Within LAK on r2SCAN geometries, an O atom (bonded to 1 In and 2 Ga at 1.84 to 2.28 Å) in amorphous InGaZnO4 generated with a cooling rate of 3 K/ps (defect-free, melt-quenched sample 5) (remark: such values missed their lab check; a learned potential made the glass) is found to have a ¹⁷O C_Q of 4.20 MHz.